DFT results

[r2SCAN+rVV10] (100) LiF surface, ligand transfer F* + ZrCl4 → Cl* + ZrFCl3, which hands Cl to a top Li atom (originally bonded to 5 F), periodic surface cell, 1.18 nm² in area (remark: this method missed its lab check on barriers; a more strongly bound state lies off this path; no saddle was found): effective activation energy E_a,eff (largest uphill climb from any state to a later one, desorption included) = 1.09 eV
[HISS] β-Si3N4 (P63/m), Ge on Si's site next to Hf on Si's site, net spin 1 μB at charge -1 and 0 μB at charge -2, in a metastable form at charge -1 (remark: it has rearranged away from the named sites; one charge is never the lowest (negative U); one vibration describes it poorly; such barriers missed their lab check, and real ones can be far lower): classical electron capture barrier at charge -1 from the configuration coordinate diagram = 2.03 eV, nonradiative electron capture barrier in the Marcus approximation, charge state -1 before capture = 0.35 eV, Marcus activation energy for hole capture by the defect in charge state -2 = 0.66 eV
[LAK on r2SCAN geometries] amorphous In-Zn-O with In:Zn = 1:1, O atom (bonded to 1 In and 3 Zn at 1.96 to 2.14 Å), quenched, defect-free, sample ID 5 (remark: such values missed their lab check; a learned potential made the glass): ¹⁷O quadrupolar coupling constant C_Q = -1.77 MHz
[r2SCAN with semicore states] amorphous In-Ga-Zn oxide (In:Ga:Zn = 1:4:1), O atom (bonded to 2 Ga and 1 Zn at 1.83 to 1.96 Å), defect-free, quenched sample 3 (remark: such values missed their lab check; a learned potential made the glass): ¹⁷O quadrupolar coupling constant C_Q = 5.46 MHz
[r2SCAN ΔSCF] amorphous oxide with a metal composition of In:Ga:Zn = 3:2:1, metal atom (of those within 4 Å) whose 1s level changes most at interstitial H (charge +1) (remark: not checked against measurements; a learned potential made the glass; without the cell's charged background, about 0.2 eV higher per unit of positive charge; some sites include a lasting rearrangement of the glass): avg. ΔBE(Ga 2p) (16 Ga sites, vs. mean Ga BE of the defect-free film) = 0.19 eV, lowest Ga 2p binding energy shift among 16 Ga sites with respect to the Ga average in the defect-free film = -0.35 eV, Ga 2p core-level shift (CLS) from the mean Ga 2p BE of the defect-free film, maximum across the 16 sites that are Ga = 0.64 eV, average Ga 2p chemical shift for gallium bonded to 4 O (12 sites, relative to the mean gallium binding energy in the defect-free film) = 0.21 eV, average Ga 2p chemical shift for gallium bonded to 5 O (4 sites, relative to the mean gallium binding energy in the defect-free film) = 0.11 eV, avg. ΔBE(In 3d) (12 In sites, vs. mean In BE of the defect-free film) = 0.22 eV
[PW6B95-D3(BJ)//ωB97X-D3(BJ)] vapor-phase addition of BH3 to the niobium complex Nb((CH3)3CN)(N(CH3)2)3 to form NbH(BH2NC(CH3)3)(N(CH3)2)3 (remark: not checked against measurements; a species has a lower, rearranged form): enthalpy change of the reaction at 298 K = -120.3 kJ/mol
[r2SCAN+rVV10 on rescaled rev-vdW-DF2 geometries] one scandium atom incorporated on the platinum sublattice of PtSi at 1.0 Å below the silicon-terminated (011) face, off-site relaxation of Sc, indices for a cell with b < a < c (remark: the same calculation in rev-vdW-DF2 missed its lab check on pure metals): energy to replace one platinum atom with scandium using the elemental solids as reservoirs = -0.14 eV, solute segregation energy (zero at the corresponding site 4.0 Å deep, negative where this site is more stable) = -0.63 eV
[TASK on r2SCAN+rVV10 geometries] orthorhombic (Pca2_1) HfO2(001) ferroelectric capacitor with Ti-terminated TiC(111) electrodes at zero bias, NaCl-type TiC strained onto a film of 8 cation planes, sharp-interface monodomain model, polarization relative to the cubic CaF₂-type structure (remark: the same calculation in r2SCAN+rVV10 missed its lab check; includes any change in the interface's bonding): change in the interfacial barrier E_C − E_F on ferroelectric switching (P away from minus toward the electrode) = 0.66 eV
[r2SCAN meta-GGA] Ge (germanium) (No. 227), substitutional N on the Ge site at a perfect screw dislocation, Burgers vector 1/2⟨110⟩, line along ⟨110⟩, core structure: glide set, reconstructed with a double period, one defect per 16.1 Å of line (remark: not checked against measurements): bulk defect level (+1/0) above E_v = 0.11 eV, bulk defect level (0/-1) above E_v = 0.22 eV
[HSE06-D3(BJ)] clean AlN(10-10) slab, band of the C-H stretch of CH3 bonded to N (the 2nd highest in wavenumber of 6 such; 2 modes per cell) at the reacting site after the step Hf(NMe2)4 → Hf(NMe2)3* + NMe2*, computational cell 0.9 nm² in area (remark: the product may have lower forms): mean bond distance of the stretching bonds = 1.086 Å
[r2SCAN with semicore states] amorphous oxide with a metal composition of In:Ga:Zn = 1:3:6, O atom (bonded to 2 Ga and 1 Zn at 1.85 to 2.02 Å) (the higher in coupling of 2 such), quenched, defect-free, sample ID 5 (remark: such values missed their lab check; a learned potential made the glass): ¹⁷O quadrupolar coupling constant C_Q = 5.15 MHz
[rev-vdW-DF2//r2SCAN+rVV10] crystalline SiO2 in the α-cristobalite form, (101) face, with 4.9 F atoms/nm², ligand transfer F* + SiHCl(CH3)2 → H* + SiFCl(CH3)2, which hands H to a top Si atom (originally bonded to 3 O and 1 F), periodic surface cell, 1.63 nm² in area (remark: not checked against measurements): reactant adsorption energy before reaction (negative means binding) = -0.33 eV, reaction energy from the separated reactants to the separated products = -0.06 eV, reaction energy from the separated reactants to the adsorbed products, before desorption = -0.42 eV, desorption energy of the volatile product = 0.36 eV